DFT results

compound, space group, theory, volume per atom [Å³/atom]
Mg2Ni3Ir, P63/mmc, r²SCAN, 13.5
C₁₄H₁₂ClN₃OS, P1̄, r²SCAN+rVV10, 10.0
ScPd₅Al₂, I4/mmm, r²SCAN, 14.9
Ca3Ni3In, Cmcm, r²SCAN, 21.1
Fr₂CdBr₂Cl₂, I4/mmm, r²SCAN+rVV10, 36.0
Ni(PF₆)₂, P1̄, r²SCAN+U+rVV10, 10.7
Sr2Pb2HoCu3O8, P4/mmm, r²SCAN, 14.2
C₁₄H₁₆N₆O₄, P2₁, r²SCAN+rVV10, 9.4
NbPd12Cu6, R-3, r²SCAN, 14.1
Sr₂Zn₃F₁₀, C2/m, r²SCAN, 12.6
V2AlSb3, P-4m2, r²SCAN, 18.8
YZrS₃, Pnma, r²SCAN, 20.0